optB88-vdW//r²SCAN+rVV10 run on clean (111) surface of copper, reaction [C4H2S]H* + RuO4 → [C4H2S]ORuO2(OH)* at a full inhibitor layer of thiophene (bound by thiophene → C4H3S* + ½ H2; 4.7 per nm²), 1.48 nm² periodic slab model (remark: not checked against measurements) finished: transition-state level, with the zero of energy at the separated reactants = -0.26 eV, ΔE_rxn (separated reactants → adsorbed products) = -1.75 eV
ωB97M-V//r²SCAN+rVV10 run on amorphous HfO2 with 6.7 OH per nm², reaction [C8H17S]* + Hf(NMe2)4 → NMe2* + [C8H17S]Hf(NMe2)3 (Hf(NMe2)4 = tetrakis(dimethylamido)hafnium) at a full inhibitor layer of 1-octanethiol (bound by OctSH + OH* → C8H17S* + H2O; 4.2 per nm²), 1.19 nm² cell (remark: not checked against measurements; a higher saddle may lie on the way; from a constrained structure, not a true saddle; one patch of a glass that a learned potential made) finished: transition-state level, with the zero of energy at the separated reactants = 1.59 eV, activation energy from the adsorbed state = 2.35 eV
transition-state theory on optB88-vdW//r²SCAN+rVV10 run on bare TiN(100), reaction Ru(EtCp)2 → C14H17Ru* + H* (by C-H scission, on the surface's metal atoms; Ru(EtCp)2 = bis(ethylcyclopentadienyl)ruthenium) at a full inhibitor layer of benzaldehyde (bound by benzaldehyde → benzaldehyde*; 2.2 per nm²), less one molecule per cell,, 1.78 nm² cell, gas at 10 Pa (remark: not checked against measurements; a higher saddle may lie on the way; assumes that the H is carried off; its electronic state is in doubt; no saddle was found; other bonds change too; the products lie above the transition state; with estimated vibrations) finished: log10 of the net turnover frequency in s⁻¹ at 150 °C, neglecting competing reactions = 2.5, log10 of the net turnover frequency in s⁻¹ at 250 °C, neglecting competing reactions = 4.0, log10 of the net turnover frequency in s⁻¹ at 350 °C, neglecting competing reactions = 4.0
r²SCAN+rVV10 run on bare Ru(0001), reaction Ru(tmm)(CO)3 → C7H5O3Ru* + H* (by C-H scission; Ru(tmm)(CO)3 = tricarbonyl(trimethylenemethane)ruthenium) at a full inhibitor layer of CF3C2H4SH (bound by CF3C2H4SH → C3H4SF3* + ½ H2; 5.7 per nm²), less one molecule per cell,, 1.57 nm² cell (remark: the inhibitors move aside, over an unknown barrier; the reference layer relaxed to a lower form) finished: q_Bader of the reacting Ru atom at the transition state = 0.16 e, q_Bader of the reacting C atom at the transition state = -0.28 e, q_Bader of the reacting H atom at the transition state = -0.06 e
transition-state theory on rev-vdW-DF2//r²SCAN+rVV10 run on a-SiO2 with a surface OH coverage of 4.1 per nm², MoO2Cl2 adsorbed on a full inhibitor layer of benzoic acid (bound by PhCOOH + OH* → C7H5O2* + H2O; 3.4 per nm²), less one molecule per cell,, 1.45 nm² periodic slab model (remark: not checked against measurements; one patch of a glass that a learned potential made; the slab has a lower form; with estimated vibrations) finished: activation energy of non-dissociative desorption at 400 °C (Arrhenius) = 0.76 eV
r²SCAN+rVV10 run on clean (110) surface of tungsten, reaction [C4H10O3P]H* + MoF6 → [C4H10O3P]MoF5* + HF at a full inhibitor layer of butylphosphonic acid (bound by BuPO3H2 → PC4H10O3* + ½ H2; 5.4 per nm²), 1.48 nm² periodic slab model (remark: an unconfirmed saddle; its electronic state is in doubt) finished: q_Bader of the reacting H atom at the transition state = 0.69 e, q_Bader of the reacting O atom at the transition state = -1.49 e, q_Bader of the reacting Mo atom at the transition state = 2.63 e, q_Bader of the reacting F atom at the transition state = -0.78 e